Relaxed structures from a DFT study of the reaction Ta-O-H* + LaCp3 → Ta-O-La(C5H5)2* + CpH (next cycle's ligand exchange; following O-H* + TaCl5 → O-TaCl4* + HCl and then O-TaCl4* + H2O → O-TaCl3(OH)* + HCl and then O-TaCl3(OH)* + H2O → O-TaCl2(OH)2* + HCl and then O-TaCl2(OH)2* + H2O → O-TaCl(OH)3* + HCl and then O-TaCl(OH)3* + H2O → O-Ta(OH)4* + HCl; the grafted Ta is bonded to one O and one OH of the surface) on α-cristobalite SiO2(101) with 4.9 single silanols per nm²

They can include metastable forms, forms that only their symmetry keeps from distorting, and reference structures, such as a clean host or a free molecule. Many lattices were held, and may come from another functional. Learned potentials proposed many of the starting structures, and made any amorphous part.

A slab (10 C, 28 H, 1 La, 68 O, 32 Si and 1 Ta atoms), relaxed in r2SCAN+rVV10 with the first 40 atoms held:
140
Lattice="12.8567 0 0 -2.0524 12.6918 0 0 0 27.5" pbc="T T F"
H 7.08 2.814 6
H 3.353 5.987 6
H -0.375 9.16 6
H 8.755 12.333 6
H 1.73 0.184 6.474
H 10.859 3.357 6.474
H 7.132 6.53 6.474
H 3.405 9.703 6.474
O 5.86 1.102 7.332
O 2.133 4.275 7.332
O 11.262 7.448 7.332
O 7.535 10.621 7.332
Si 6.589 2.542 7.355
Si 2.862 5.715 7.355
Si -0.866 8.888 7.355
Si 8.264 12.061 7.355
Si 2.254 0.295 7.843
O 9.267 0.518 7.773
Si 11.383 3.467 7.843
O 5.539 3.691 7.773
Si 7.656 6.64 7.843
O 1.812 6.864 7.773
Si 3.929 9.813 7.843
O 10.941 10.037 7.773
O 0 2.816 7.898
O 9.129 5.989 7.898
O 5.402 9.162 7.898
O 1.675 12.335 7.898
Si 5.232 0.017 8.345
O 2.383 1.84 8.29
Si 1.505 3.19 8.345
O 11.512 5.013 8.29
Si 10.634 6.363 8.345
O 7.785 8.186 8.29
Si 6.907 9.536 8.345
O 4.058 11.358 8.29
O 7.806 2.577 8.414
O 4.078 5.75 8.414
O 0.351 8.923 8.414
O 9.481 12.096 8.414
Si 9.106 1.722 8.849
Si 5.374 4.891 8.845
O 10.409 2.677 8.867
O 6.681 5.843 8.869
Si 1.653 8.063 8.857
O 2.955 9.021 8.864
Si 10.785 11.238 8.862
O -0.776 12.201 8.864
O 5.218 0.663 9.823
O 1.525 3.86 9.804
O 10.656 6.986 9.835
O 6.918 10.185 9.824
O 5.143 4.289 10.327
O 1.485 7.46 10.346
O 8.915 1.161 10.353
O 10.633 10.682 10.375
Si 0.856 3.649 11.246
Si 4.562 0.44 11.281
O 0.073 2.229 11.26
O 9.222 5.365 11.328
Si 10.006 6.781 11.293
O 5.507 8.515 11.267
Si 6.262 9.947 11.274
O 1.728 11.725 11.309
O 3.564 1.666 11.626
O -0.162 4.857 11.563
O 8.998 8.005 11.601
O 5.221 11.136 11.616
Si 5.679 4.496 11.837
Si 9.42 1.364 11.878
Si 1.967 7.708 11.879
Si -1.742 10.897 11.917
O 7.144 3.845 12.002
O 10.894 0.757 12.1
O 3.439 7.081 12.136
O 5.835 6.063 12.186
O 2.081 9.275 12.194
O -0.287 10.285 12.21
O 9.519 2.921 12.303
O 2.038 3.699 12.344
O -1.645 12.473 12.282
O 5.778 0.487 12.356
Si 12.435 1.155 12.373
Si 8.651 4.285 12.389
O 11.164 6.814 12.426
Si 4.992 7.428 12.356
O 7.435 9.996 12.388
Si 1.279 10.658 12.471
Si 3.335 2.821 12.738
Si -0.358 5.949 12.749
Si 8.759 9.134 12.743
Si 5.022 12.304 12.717
O 8.392 0.538 12.823
O 4.651 3.753 12.848
O 0.922 6.925 12.839
O 10.027 10.128 12.849
O -0.118 1.781 13.854
O 8.794 4.994 13.851
O 5.248 8.013 13.86
O 1.631 11.257 13.902
H -0.411 2.686 14.028
H 6.736 2.212 14.085
O -0.577 5.132 14.145
H 6.173 8.111 14.137
O 3.02 2.179 14.204
O 8.377 8.405 14.154
O 4.689 11.654 14.187
H 2.084 1.965 14.342
H 8.793 7.555 14.339
H 11.406 5.224 14.541
H 8.329 4.532 14.572
H 3.974 8.882 14.752
H 5.398 11.445 14.805
H 3.98 0.961 14.979
C 7.161 2.548 15.021
O 3.261 9.371 15.193
H 8.94 1.233 15.296
O 4.571 0.462 15.572
H 5.762 4.189 15.598
Ta 2.696 11.115 15.624
C 8.302 2.024 15.67
C 6.64 3.594 15.825
O 1.258 10.722 16.791
O 4.046 11.576 16.812
C 8.484 2.743 16.878
C 7.466 3.717 16.968
La 6.092 1.154 17.259
H 9.287 2.596 17.59
H 1.311 10.843 17.743
H 7.338 4.433 17.769
H 2.872 0.714 18.306
H 3.65 3.281 18.354
C 3.744 1.102 18.819
C 4.16 2.455 18.833
C 4.67 0.353 19.575
C 5.339 2.541 19.607
H 5.889 3.446 19.83
H 2.587 11.977 19.759
C 5.661 1.241 20.057
H 6.498 0.975 20.692
